## NbNiRuW in Pmmm
PBEsol results
density of states N(E) averaged over approximately EF ± 0.2 eV: 0.732 states/eV per atom
average Fermi velocity: 4.944 10⁵ m/s
shear modulus (VRH average): 101.7 GPa
E_Hill: 270.7 GPa
unscreened plasma energy averaged over polarisation directions: 6.701 eV
orientationally averaged ρλ figure of merit: 6.806 10⁻¹⁶ Ω m²

## CdCu2GeSeTe3 in Cm, under biaxial strain of +1.5% in the (001) plane
PBEsol results
density of states N(E) averaged over approximately EF ± 0.2 eV: 0.055 states/eV per atom
total energy per atom referenced to zero strain: 2.229 meV atom⁻¹
average in-plane stress (tensile positive): 0.884 GPa

## AgGaSi5 in P4/mmm
HSE06 results
density of states N(E) averaged over approximately EF ± 0.2 eV: 0.325 states/eV per atom

## GaRuSc in P-62m
LDA results
density of states N(E) averaged over approximately EF ± 0.2 eV: 0.580 states/eV per atom

## AlCuTa in I4mm
WC results
density of states N(E) averaged over approximately EF ± 0.2 eV: 0.415 states/eV per atom
average Fermi velocity: 5.084 10⁵ m/s

## Al3PtTa2 in R-3m
PBEsol results
density of states N(E) averaged over approximately EF ± 0.2 eV: 0.436 states/eV per atom
shear modulus (VRH average): 122.5 GPa
E_Hill: 302.9 GPa
elastic constant C11: 335.9 GPa
elastic constant C12: 97.33 GPa
elastic constant C13: 117.3 GPa

## GeHfTa in Ima2
r2SCAN+D3(BJ)-ATM+SOC results
density of states N(E) averaged over approximately EF ± 0.2 eV: 0.478 states/eV per atom

## MoRu in Pmmn
HSE06 results
density of states N(E) averaged over approximately EF ± 0.2 eV: 0.628 states/eV per atom
average Fermi velocity: 5.772 10⁵ m/s